DFT results

Task: estimate the r2SCAN with HSE06 band edges result for Pt substituting for B in BN (space group F4̄3m, #216) (remark: spin-orbit coupling matters here, and is left out; less sure for a partly filled d or f shell; the host's gap may be too narrow).
Answer: (+1/0) donor level above the valence band 1.97 eV, (+1/0) donor level below the conduction band 3.82 eV, (0/-1) acceptor level above the valence band 3.80 eV, (0/-1) acceptor level below the conduction band 1.99 eV, (-1/-2) double acceptor level above the valence band 4.92 eV and (-1/-2) double acceptor level below the conduction band 0.87 eV

Q: What does r2SCAN+rVV10 give for a single Pt adatom on Cu(110) under 3% of biaxial tension (remark: this method missed its lab check on metal adatoms; the adatom is metastable, as it's lower once it enters or rearranges the surface)?
A: The E_ads (vs. isolated atom, negative = bound) is -5.842 eV.

Task: estimate the BEEF-vdW on rev-vdW-DF2 geometries result for an ordered monolayer of the amine C12H27N (R-NH2 → RNH2*, R = dodecyl) on adsorbate-free θ-phase TaN(0001) with Ta as the top layer (remark: not checked against measurements; the uncoated surface has a lower, rebuilt form; a small difference, which magnifies errors).
Answer: ΔE per added molecule (3.84 → 4.48 molecules/nm², ΔE < 0 favorable) -1.8 eV and ΔE per added molecule (4.48 → 5.38 molecules/nm², ΔE < 0 favorable) 0.2 eV

Q: What does r2SCAN meta-GGA give for an O atom (bonded to 2 Ga and 1 Zn; 2.74 Å from the defect) at an O vacancy with one H 3.5 Å away (charge -1; as H on metal; the missing O was bonded to 2 Ga and 1 Zn; the metals nearest to the vacant site are Ga at 1.3 Å, Ga at 1.8 Å, Zn at 2.1 Å, Ga at 3.2 Å and Ga at 3.5 Å) in amorphous ternary oxide containing gallium and zinc in a mole ratio of 2 to 1 (remark: such values missed their lab check; a learned potential made the glass; metals trap two of the electrons)?
A: The ¹⁷O C_Q is -3.20 MHz and the electric field gradient asymmetry parameter is 0.77.

Q: What does HSE06 on r2SCAN geometries give for a Zn atom (bonded to 4 O; 3.99 Å from the defect) at interstitial H (charge -1; as H on metal; nearest metals Zn at 1.6 Å, In at 1.9 Å, Zn at 2.2 Å, Zn at 3.1 Å and In at 3.2 Å) in amorphous ternary oxide containing indium and zinc in a mole ratio of 1 to 5 (remark: such values missed their lab check; a learned potential made the glass; usually not the lowest form at this charge; includes a lasting rearrangement of the glass)?
A: The ⁶⁷Zn quadrupole coupling constant (C_Q) is 23.8 MHz.

Task: estimate the HSE06 hybrid DFT result for Pb substituting for Al in sapphire (Al₂O₃) (net spin 1 μB at charge 0 and 0 μB at charge -1) (remark: such values missed their lab check).
Answer: photoluminescence linewidth at 0 K for recombination of a conduction-band electron with the defect in charge state 0 0.67 eV and emission FWHM at 0 K for hole capture in charge state -1 0.63 eV

Task: estimate the r2SCAN meta-GGA result for Mg substituting for Al next to Ca substituting for La in rhombohedral perovskite LaAlO₃ (in its lowest form at each charge) (remark: rough, as the host's stress is far from linear; the pair may not be bound; not checked against measurements).
Answer: charge-state -2 relaxation volume, Fermi level pinned to the valence band edge 5.7 Å3, relaxation volume of the defect with charge -2, electron chemical potential at the CBM 7.6 Å3, sensitivity of the defect formation energy to biaxial tensile strain in the (001) plane, charge state -2, electron chemical potential at the VBM -113 meV/% and strain derivative of the defect formation energy under uniaxial tension along [100], charge state -2, Fermi level at the VBM -25 meV/%

Task: estimate the r2SCAN+rVV10 result for Ti-doped rocksalt ZnO with Ti on 4.17% of cation sites and charge-compensating cation vacancies on 4.17% (stress-free, one quasi-random Zn44Ti2O48 cell).
Answer: Ti effective coordination number 5.0, d_mean(Ti), bond length 1.942 Å, Zn effective coordination number 5.9, d_mean(Zn), bond length 2.121 Å, O effective coordination number 5.6 and d_mean(O), bond length 2.110 Å

Q: What does rev-vdW-DF2 give for an ordered monolayer of the thiol C7H8S (R-SH → RS* + ½ H2, R = benzyl) on bare TiN(100) (4.48 molecules per nm², 2 per cell) (remark: this kind of calculation missed its lab check)?
A: The film thickness from the topmost atom of the uncoated substrate to the topmost atom of the monolayer, ignoring hydrogen is 7.1 Å.

Task: estimate the HSE06 hybrid DFT result for a V_O–F pair near the amorphous Al₂O₃/β-Ga₂O₃(2̄01) heterointerface (1.4 Å into the amorphous Al2O3 from interface 1) (remark: one site in one model; not checked against measurements).
Answer: energy released on binding a free F atom, with the defect in charge state +1 both before and after 7.47 eV and binding energy (positive if bound) relative to a free F atom (Fermi level at the CBM of β-Ga2O3) 6.78 eV

Task: estimate the rev-vdW-DF2 result for the band of the skeletal bend at Si bonded to three C and O (mixed with the motion of the slab's own bonds; one mode per cell) at the reacting site after the step O-H* + SiMe3(NMe2) → O-SiMe3* + HNMe2 on Si₀.₅Ge₀.₅(100) in which the dimer Si carries OH and the dimer Ge carries H, alternating sides along the row (1.2 nm² cell) (remark: not checked against measurements; one random arrangement of the alloy; the product may have lower forms).
Answer: integrated IR absorption intensity per cell, polarised along the surface normal 3.2 km/mol

Q: What does r2SCAN+rVV10 give for In_5 supported on the 0.5 ML (2×1) phase of O chemisorbed in the threefold hollows of W(110) (unreacted with the surface) (remark: this method missed its lab check; a larger cell may hold a lower, longer shape; the flat form isn't level)?
A: The total energy difference, heaped or upright configuration minus flat-lying configuration is 0.45 eV.

Q: What does ωB97M-V//ωB97X-D3(BJ) give for the gas-phase reaction WCl5 + SiH3OH → W(OSiH3)Cl4 + HCl (second reactant: a molecular model of a lone silanol, in its smallest model; surface modeled: silica)?
A: The Eckart tunnelling factor κ at 100 °C for the highest TS is 1, the Eckart tunnelling factor κ at 200 °C for the highest TS is 1, the Eckart tunnelling factor κ at 300 °C for the highest TS is 1 and the Eckart tunnelling factor κ at 400 °C for the highest TS is 1.

Q: What does r2SCAN+rVV10 give for a 3-atom Mn cluster on α-cristobalite SiO2(101) with 2.4 OSiMe3 and 2.4 OH per nm² (lowest flat-lying form) (remark: the flat form isn't level)?
A: The closest Mn···Mn contact within the cluster is 2.78 Å, the min. distance to a surface hydrogen atom is 2.79 Å, the net Bader charge of the cluster is 0.12 e, the μ_spin(cluster), Hirshfeld is 14.8 μB and the cluster–support adhesion energy, E_adh (gas-phase cluster fixed in the adsorbed geometry as reference, positive for binding) is 0.38 eV.

Q: What does r2SCAN meta-GGA give for H interstitial defect in amorphous InGaZnO₄, cooling rate = 3 K/ps (168-atom sample no. 6, Fermi level at the conduction band minimum, against ½H2) (remark: a learned potential made the glass; the activation energy is too high, to judge by measurements)?
A: The E_form,min + E_mig (long-range), charge +1 is -0.06 eV.

Q: What does LAK on r2SCAN geometries give for an O atom (neighbours Ga at 1.78 Å (which has 4 O), Ga at 1.82 Å (4 O); 2.51 Å from the defect) at an O vacancy with two H 3.8 and 4.0 Å away (charge +1; as unbonded H and H on metal; the missing O was bonded to 3 Ga; the metals nearest to the vacant site are Ga at 1.7 Å, Ga at 2.1 Å, Ga at 2.5 Å, Ga at 3.0 Å and Ga at 3.4 Å) in amorphous ternary oxide containing gallium and zinc in a mole ratio of 5 to 1 (remark: a learned potential made the glass; this form is never the stable one in HSE06)?
A: The A_iso(¹⁷O) is -14.3 MHz, the ¹⁷O hyperfine tensor eigenvalue closest to zero is -0.7 MHz, the ¹⁷O hyperfine coupling A_yy (intermediate-magnitude principal value) is -1.2 MHz and the largest-magnitude principal value of the ¹⁷O hyperfine tensor is -41.1 MHz.